Computed values

crystal; space group; method; remark; density [g/cm³]; mean distance to the nearest neighbour [Å]; lattice constant c [Å]; mean distance from the I site to its 4 nearest neighbours [Å]
Co2NI; P3m1; DFT-PBEsol; doubtful; 7.325; 2.004; 6.287; 2.649